Calculated properties

Im-3m lithium (111) on a Fm-3m cobalt disilicide (111) substrate
functional: r2SCAN+rVV10
work of separation: 2.45 J/m²
shortest distance across: 2.41 Å
contact potential: -2.31 eV

gold (100) contact to ML arsenene
functional: r2SCAN+rVV10
unrelaxed work of separation: 0.925 J/m²
spacing: 2.47 Å
work function of the contact: 5.18 eV
change of vacuum level on adding the sheet: -0.796 eV

R-3m PtCoO2 (0001) on a Fm-3m aluminum (111) substrate
functional: r2SCAN+rVV10
work of separation: 7.04 J/m²
shortest distance across: 2.50 Å
contact potential: 1.18 eV

R-3m AgScO2 (0001) on an I4122 cadmium diarsenide (110) substrate
functional: r2SCAN+rVV10
work of separation: 2.05 J/m²
shortest distance across: 2.06 Å
interface dipole: -0.423 eV

Fm-3m copper (110) on a R-3 zinc hexafluorostannate (01-12) substrate, fit 2
functional: r2SCAN+rVV10
remark: this method failed a lab check: work of separation
work of separation: 0.502 J/m²

Fm-3m Na2O(111) on R-3m Sb2Te3(0001)
functional: r2SCAN+rVV10 with HSE06 band edges
valence offset (film less substrate): -0.262 eV
conduction offset (film less substrate): 3.12 eV

P4/nmm SnO(001) on Fm-3m NaCl(100), fit 2
functional: r2SCAN+rVV10
work of separation: 0.174 J/m²
shortest distance across: 3.66 Å
interface dipole: 0.0478 eV

amorphous Al0.9Lu0.1O1.5 on GaN
functional: r2SCAN with hybrid band edges
remark: a learned potential made the glass
hole barrier: 1.30 eV

R-3c InF3(0001) on P63/mmc InSe(0001)
functional: r2SCAN+rVV10
work of separation: 0.288 J/m²
shortest distance across: 3.00 Å
interface dipole: 0.601 eV

Im-3m niobium (110) on a Pm-3m PrHg (110) substrate
functional: r2SCAN+rVV10
work of separation: 2.66 J/m²
shortest distance across: 2.96 Å
contact potential: 1.31 eV

P3121 barium zincate (01-12) on an Ima2 barium indate (100) substrate
functional: r2SCAN+rVV10
shortest distance across: 1.90 Å
interface dipole: -0.592 eV

Dion–Jacobson layered perovskite Nb2LaRbO7 [P4/mmm, tetragonal]
functional: r2SCAN
energy of formation: -3.09 eV/atom